Simulation summary

LDA predicts that an SnS-type monolayer of Si2SSe (Si and S above, Si and Se below) (in a form with the polar displacement along the diagonal, on its own relaxed lattice) (remark: not checked against measurements; the gap closes away from the polar form, so it's sensitive to the k-mesh; the gap closes, so it's sensitive to the k-mesh) has a relative energy E_rel with the polar configuration as reference of 34.50 meV per 4-atom cell.